K$_{3}$PaF$_{8}$ in I4/mmm by r²SCAN shifted to the HSE06 gap -> long-wavelength refractive index 1.47, electronic part of the relative permittivity (ε$_{el}$) 2.17, refractive index n (λ = 589 nm) 1.49, long-wavelength birefringence 0.001, birefringence (λ = 589 nm) 0.001, Abbe value 64
BaSr5Zn6 in Cmmm by r2SCAN -> reflectance trough wavelength 690 nm, reflectance at the local minimum of the reflection spectrum 59 %
Al$_{10}$Si$_{2}$O$_{19}$ in Pm by r2SCAN -> b-axis hole effective mass 1.6 m₀
Pu$_{5}$Ga$_{3}$ in I4/mcm by r2SCAN -> partial DOS of Pu 6d states at E$_{F}$ per eV and Pu atom 0.33, partial DOS of Pu 5f states at E$_{F}$ per eV and Pu atom 1.16, partial DOS of Ga 4s states at E$_{F}$ per eV and Ga atom 0.025, partial DOS of Ga 4p states at E$_{F}$ per eV and Ga atom 0.34